molybdenum (Im-3m, no. 229), ordered alloy formed by replacing 1 out of every 16 Mo atoms with In, Mo15In (Pm-3m), neutral cell
functional: r2SCAN meta-GGA
remark: good to about 1 Å³
volume change per In atom (from the pure host): 4.2 Å³